Simulation summary

Cd2 Co2 La4 Zn1 in Pm, no. 6, ε_biax = +1.5% in the (001) plane by DFT (r2SCAN) -> lattice parameter a 7.661 Å, b-axis length 3.914 Å, c lattice constant 8.041 Å, mass per unit volume 7.061 g cm⁻³, average nearest-neighbour interatomic distance 2.784 Å, shortest bond length from Cd to its first coordination sphere 3.028 Å
Pt3 S4 Se6 V2 in P3m1, no. 156, ε_biax = +1.5% in the (0001) plane by r²SCAN+D3(BJ) -> ε_⊥ (normal to the (0001) plane) -2.751 %